Simulation summary

Q: What does r2SCAN give for Ir2 Mn1 (#141)?
A: The maximum on-site magnetic moment is 3.43 Bohr magnetons, the magnetization is 0.00 T, the magnitude of the spin polarisation of the Fermi-level density of states is 0.00 % and the energy by which FM order is favored over the best competing order is -158 meV per magnetic atom.

Q: What does HSE06 give for Ca7 O16 V8 Zn1 (#12)?
A: The maximum on-site magnetic moment is 2.21 Bohr magnetons, the magnetization is 0.00 T and the energy by which FM order is favored over the best competing order is -140 meV per magnetic atom.

Task: estimate the r2SCAN result for Al15 O48 Ti1 W8 (#149).
Answer: maximum on-site magnetic moment 0.15 Bohr magnetons, magnetization 0.02 T and magnitude of the spin polarisation of the Fermi-level density of states 91 %

Q: What does r2SCAN give for normal spinel ZnV<sub>2</sub>O<sub>4</sub>?
A: The maximum on-site magnetic moment is 1.44 Bohr magnetons, the magnetization is 0.00 T and the energy by which FM order is favored over the best competing order is -42 meV per magnetic atom.
Measurements on it find an ordered moment of 0.8 μB (for V).

Task: estimate the r2SCAN result for Ti4NiAg (P4/mmm) (remark: the magnetic order is undecided).
Answer: maximum on-site magnetic moment 0.28 Bohr magnetons, magnetization 0.00 T, magnitude of the spin polarisation of the Fermi-level density of states 0.00 % and energy by which FM order is favored over the best competing order -1 meV per magnetic atom

Q: What does r²SCAN+rVV10 give for Mn1 S8 Ti3 (#166)?
A: The maximum on-site magnetic moment is 2.92 Bohr magnetons, the magnetization is 0.00 T, the magnitude of the spin polarisation of the Fermi-level density of states is 0.00 % and the energy by which FM order is favored over the best competing order is -14 meV per magnetic atom.

Task: estimate the r2SCAN result for Al4 Mn1 Ru5 (#123).
Answer: maximum on-site magnetic moment 3.16 Bohr magnetons, magnetization 0.00 T, magnitude of the spin polarisation of the Fermi-level density of states 0.00 % and energy by which FM order is favored over the best competing order -12 meV per magnetic atom

Task: estimate the HSE06 result for MnGa7Mo8O32 (Fmm2) (remark: the magnetic order is undecided).
Answer: maximum on-site magnetic moment 3.45 Bohr magnetons, magnetization 0.28 T and energy by which FM order is favored over the best competing order 7 meV per magnetic atom

Q: What does r2SCAN give for CrIr7N16 (P1)?
A: The maximum on-site magnetic moment is 2.15 Bohr magnetons, the magnetization is 0.00 T, the magnitude of the spin polarisation of the Fermi-level density of states is 0.00 % and the energy by which FM order is favored over the best competing order is -18.6 meV per magnetic atom.

Q: What does r2SCAN give for Cr1 Ni2 S4 (#12)?
A: The maximum on-site magnetic moment is 2.57 Bohr magnetons, the magnetization is 0.00 T and the magnitude of the spin polarisation of the Fermi-level density of states is 0.00 %.

Task: estimate the r²SCAN+U result for ZnV3O(PO4)3 (P21) (remark: the magnetic order is undecided).
Answer: maximum on-site magnetic moment 1.60 Bohr magnetons, magnetization 0.29 T and energy by which FM order is favored over the best competing order 0.0 meV per magnetic atom

Task: estimate the r2SCAN result for bcc Fe (Im-3m).
Answer: maximum on-site magnetic moment 2.81 Bohr magnetons, magnetization 2.62 T, magnitude of the spin polarisation of the Fermi-level density of states 66 % and energy by which FM order is favored over the best competing order 365 meV per magnetic atom
As measured, it has an ordered moment of 2.2 μB (bcc, for Fe, 0 K, neutron diffraction) and a saturation magnetisation of 2.15 T (α, 298 K).

Q: What does r2SCAN give for Ba3 Co10 O17 (#166)?
A: The maximum on-site magnetic moment is 2.67 Bohr magnetons, the magnetization is 0.00 T and the magnitude of the spin polarisation of the Fermi-level density of states is 1 %.

Q: What does HSEsol give for Mo1 S24 Sc23 Se24 (#1) (remark: the magnetic order is undecided)?
A: The maximum on-site magnetic moment is 1.90 Bohr magnetons and the magnetization is 0.02 T.

Q: What does r2SCAN give for Os1 Re1 V2 (#225)?
A: The maximum on-site magnetic moment is 0.40 Bohr magnetons, the magnetization is 0.12 T, the magnitude of the spin polarisation of the Fermi-level density of states is 51 % and the energy by which FM order is favored over the best competing order is 5 meV per magnetic atom.

Q: What does r²SCAN+rVV10 give for Co1 Pb27 Sn8 Te36 (#6)?
A: The maximum on-site magnetic moment is 2.37 Bohr magnetons, the magnetization is 0.00 T and the energy by which FM order is favored over the best competing order is -3 meV per magnetic atom.

Task: estimate the r²SCAN+U result for F48 Fe15 Mn1 Rb16 (#69).
Answer: maximum on-site magnetic moment 4.21 Bohr magnetons, magnetization 0.01 T and energy by which FM order is favored over the best competing order -33 meV per magnetic atom

Q: What does r2SCAN give for antiperovskite Mn<sub>3</sub>InN?
A: The maximum on-site magnetic moment is 3.31 Bohr magnetons, the magnetization is 0.59 T, the magnitude of the spin polarisation of the Fermi-level density of states is 12 % and the energy by which FM order is favored over the best competing order is -101 meV per magnetic atom.
In experiments on it, the saturation moment per atom is 0.618 μB (perovskite, ferromagnetic, per Mn atom).

Q: What does r²SCAN+U+rVV10 give for caesium manganese chloride (#166)?
A: The maximum on-site magnetic moment is 4.47 Bohr magnetons, the magnetization is 0.00 T and the energy by which FM order is favored over the best competing order is -29 meV per magnetic atom.

Q: What does r²SCAN+rVV10 give for Cd3 Cr1 Hg8 Te12 (#1) (remark: the magnetic order is undecided)?
A: The maximum on-site magnetic moment is 3.63 Bohr magnetons, the magnetization is 0.06 T and the energy by which FM order is favored over the best competing order is 1 meV per magnetic atom.

Task: estimate the r2SCAN result for FeGe2 (I4/mcm).
Answer: maximum on-site magnetic moment 2.08 Bohr magnetons, magnetization 0.00 T, magnitude of the spin polarisation of the Fermi-level density of states 0.00 % and energy by which FM order is favored over the best competing order -68 meV per magnetic atom
Experiment gives it an ordered moment of 1 μB (for Fe, 4.2 K, approximate).

Task: estimate the r²SCAN+U result for Fe1 Li4 O12 Sb1 W2 (#1).
Answer: maximum on-site magnetic moment 3.96 Bohr magnetons, magnetization 0.00 T and energy by which FM order is favored over the best competing order -19 meV per magnetic atom

Task: estimate the r²SCAN+rVV10 result for Tl4Nb4O13 (F-43m).
Answer: maximum on-site magnetic moment 0.56 Bohr magnetons, magnetization 0.08 T and magnitude of the spin polarisation of the Fermi-level density of states 12 %

Task: estimate the r2SCAN result for Al2 C1 Ti6 (#225).
Answer: maximum on-site magnetic moment 0.21 Bohr magnetons, magnetization 0.20 T, magnitude of the spin polarisation of the Fermi-level density of states 66 % and energy by which FM order is favored over the best competing order 4 meV per magnetic atom